Calculated properties

r2SCAN ΔSCF on r2SCAN+rVV10 geometries gives a Zr atom (bonded to 4 N, and to F of the surface) of intact adsorbed Zr(NMe2)4 on F-terminated α-cristobalite SiO₂(101) (4.9 F/nm²) (at a coverage of 0.61/nm²) (remark: its lab check passed, but had no case like this; its calibration, in a metal, may not carry over; at best metastable, as a reacted form is lower; less sure for a transition metal in a compound) a binding energy Eb of the zirconium 3d5/2 level with respect to the vacuum level of the surface without adsorbates (calibrated to one measured line) of 186.42 eV.
r2SCAN ΔSCF on r2SCAN+rVV10 geometries predicts that a surface Zr atom (bonded to 6 O, and to N of the adsorbate; 0.8 Å below the adsorbate-free surface's top heavy atom; one of 2 alike) beside intact adsorbed Ta(NMe2)5 on bare monoclinic ZrO2(-111) (coverage 0.75 per nm²) (remark: its lab check passed, but had no case like this; partly dissociated, with a bond stretched by over 18%; its calibration, in a metal, may not carry over; less sure for a transition metal in a compound) has a binding energy Eb of the zirconium 3d5/2 level with respect to the vacuum level of the surface without adsorbates (calibrated to one measured line) of 186.57 eV.
HSE06 ΔSCF on r2SCAN+rVV10 geometries gives a Zr atom (in Cl2Zr; bonded to 2 Cl, and to 3 O of the surface) of the adsorbed product of the step O-H* + O-ZrCl3* → (O)2ZrCl2* + HCl (earlier: ZrCl4 binds at O-H and loses Cl as HCl) on amorphous InGaZnO₄ with 6.9 OH groups/nm² (at a coverage of 0.86/nm²) (remark: its lab check passed, but had no case like this; one small patch, and a learned potential made the glass; the surface is metastable, as it has a lower form; its calibration, in a metal, may not carry over; the product may have lower forms; less sure for a transition metal in a compound) a binding energy Eb of the zirconium 3d5/2 level with respect to the vacuum level of the surface without adsorbates (calibrated to one measured line) of 185.91 eV.
PBEsol ΔSCF on r2SCAN+rVV10 geometries predicts that a Zr atom (in H2O2Zr; bonded to 2 O, and to 2 O of the surface) of the adsorbed product of the step O-H* + O-Zr(OH)3* → (O)2Zr(OH)2* + H2O (earlier: ZrCl4 binds at O-H and loses Cl as HCl, then H2O replaces the grafted group's Cl with OH, releasing HCl (three times)) on hydroxylated (-111) surface of monoclinic HfO₂ with 2.3 terminal and 2.3 bridging OH groups per nm² (at a coverage of 0.76/nm²) (remark: its lab check passed, but had no case like this; its calibration, in a metal, may not carry over; the product may have lower forms; less sure for a transition metal in a compound) has a binding energy Eb of the zirconium 3d5/2 level with respect to the vacuum level of the surface without adsorbates (calibrated to one measured line) of 186.61 eV.
r2SCAN ΔSCF on r2SCAN+rVV10 geometries predicts that a Zr atom (in C6H18N3Zr; bonded to 3 N, and to 3 N of the surface) of the adsorbed product of the step N-H* + Zr(NMe2)4 → N-Zr(NMe2)3* + HNMe2 on TiN(111), with a full layer of NH in the places of the next N (coverage 1.08 per nm²) (remark: its lab check passed, but had no case like this; an idealized termination; its calibration, in a metal, may not carry over; the product may have lower forms; less sure for a transition metal in a compound) has a Zr 3d5/2 core-level binding energy relative to EF (calibrated against one experimental peak) of 180.68 eV.
r2SCAN ΔSCF on r2SCAN+rVV10 geometries predicts that a Zr atom (in Cl3Zr; bonded to 3 Cl, and to 3 O of the surface) of the adsorbed product of the step O-H* + ZrCl4 → O-ZrCl3* + HCl on hydroxylated wurtzite ZnO(10-10) bearing terminal OH, bridging OH and H₂O at 3.0, 3.0 and 3.0 per nm² respectively (at a coverage of 0.75/nm²) (remark: its lab check passed, but had no case like this; its calibration, in a metal, may not carry over; the product may have lower forms; less sure, as electrons probably drifted into a level that the hole pulls down; less sure for a transition metal in a compound) has a binding energy Eb of the zirconium 3d5/2 level with respect to the vacuum level of the surface without adsorbates (calibrated to one measured line) of 186.88 eV.
HSE06 ΔSCF on r2SCAN+rVV10 geometries predicts that a Zr atom (in C9H17N2Zr; bonded to 2 N and 5 C, and to O of the surface) of the adsorbed product of the step O-H* + ZrCp(NMe2)3 → O-Zr(C5H5)(NMe2)2* + HNMe2 on hydroxylated α-Al₂O₃(0001) substrate with 5.1 × 10¹⁴ terminal and 5.1 × 10¹⁴ bridging OH groups per cm² (at a coverage of 0.73/nm²) (remark: its lab check passed, but had no case like this; its calibration, in a metal, may not carry over; the product may have lower forms; less sure for a transition metal in a compound) has a binding energy Eb of the zirconium 3d5/2 level with respect to the vacuum level of the surface without adsorbates (calibrated to one measured line) of 186.85 eV.
r2SCAN ΔSCF on r2SCAN+rVV10 geometries gives a Zr atom (bonded to 4 N, and to 3 N of the surface) of intact adsorbed Zr(NEtMe)4 on β-Si₃N₄ (0001) surface without adsorbates (at a coverage of 0.67/nm²) (remark: its lab check passed, but had no case like this; the surface is metastable, as it has a lower form; partly dissociated, with a bond stretched by over 18%; its calibration, in a metal, may not carry over; less sure for a transition metal in a compound) a binding energy Eb of the zirconium 3d5/2 level with respect to the vacuum level of the surface without adsorbates (calibrated to one measured line) of 187.11 eV.